DFT results

Within PBEsol on HSE06 geometries, interstitial O (charge +1; spin moment 1 μB; 2.7 Å into the amorphous InGaZnO4 from the interface; nearest its centre are O at 0.0 Å, O at 1.3 Å and In at 2.4 Å) in a stack of amorphous SiO2 on amorphous InGaZnO4 (remark: atoms' shifts narrowly missed their lab check; one small model of the interface; includes a wider rearrangement of the stack) is found to have an initial-state Zn 2p binding-energy shift caused by the defect (one atom 3.3 Å from the defect's centre) of 0.04 eV, an initial-state O 1s binding-energy shift caused by the defect (one atom 3.3 Å from the defect's centre) of 0.05 eV, an initial-state O 1s binding-energy shift caused by the defect (one atom 3.4 Å from the defect's centre) of 0.31 eV and an initial-state O 1s binding-energy shift caused by the defect (one atom 3.6 Å from the defect's centre) of 0.26 eV.